Computed values

Formula & Space group & Method & Result \\
\hline
barium tetrahydroaluminate & R-3m, no. 166 & DFT-r2SCAN & me* (∥ ab) 0.88 m_e; electron mass parallel to the c-axis 0.24 m_e \\
Y(SeO3)F & P-1, no. 2 & DFT-r2SCAN & effective mass mn* for electrons 5° away from [111] 0.84 m_e; effective mass mn* for electrons 20° away from [11−1] 3.7 m_e; effective mass mn* for electrons 16° away from [1−10] 9.7 m_e \\